[DFT-PBEsol] Sr2Ca3Ir2 in C2/m (remark: without LO-TO splitting): highest optical phonon frequency at Γ = 228 cm⁻¹
[PET-OMat-S (machine-learned potential)] hexagonal HfCuSn in P-62m: min. optical phonon freq. at Γ (imag. as negative) = 46.13 cm⁻¹
[BLYP+D3(BJ)] rhombohedral AgAu₃Al₄O₈ in R-3m: bulk modulus = 165 GPa
[r2SCAN+D3(BJ)] Ga3PAs2 in I-4m2: heat of formation = -0.46 eV per atom